{"compound": "RuCu3Ni2", "space_group": "P3m1", "method": "LAK", "calculated energy gap [eV]": 0.00}
{"compound": "Cs2PtF4Cl2", "space_group": "I4/mmm", "method": "TPSS", "calculated energy gap [eV]": 2.21}
{"compound": "Hf2CSe", "space_group": "R-3m", "method": "HSE", "calculated energy gap [eV]": 0.00}
{"compound": "HfZr2", "space_group": "P6/mmm", "system": "under biaxial strain of -1.5% in the (0001) plane, other dimensions fixed", "method": "HSE03", "calculated energy gap [eV]": 0.00, "measured": "unstrained HfZr2 (phase not stated): band gap 0 eV (a metal, no gap)"}
{"compound": "Sc3Zr", "space_group": "Cmmm", "method": "r²SCAN", "calculated energy gap [eV]": 0.00}
{"compound": "SrSbAsO6", "space_group": "P312", "method": "HISS", "calculated energy gap [eV]": 6.07}
{"compound": "Co2AgGa2", "space_group": "P-3m1", "method": "LDA (VWN)", "calculated energy gap [eV]": 0.00}
{"compound": "WCuAl", "space_group": "Imma", "method": "HISS", "calculated energy gap [eV]": 0.00}
{"compound": "YPdAs", "space_group": "Pnma", "method": "TPSS", "calculated energy gap [eV]": 0.00}
{"compound": "wurtzite BP", "space_group": "P63mc", "system": "-3% biaxial strain in the (0001) plane, other dimensions held", "method": "M06-HF", "calculated energy gap [eV]": 4.96, "measured": "unstrained BP (F-43m): band gap 2.0 eV (298 K)"}
{"compound": "RbKNaBi", "space_group": "F-43m", "method": "SCAN+rVV10", "calculated energy gap [eV]": 0.53}
{"compound": "ordered Na0.5Li0.5SnBr3", "space_group": "R3", "method": "HSE", "calculated energy gap [eV]": 3.60}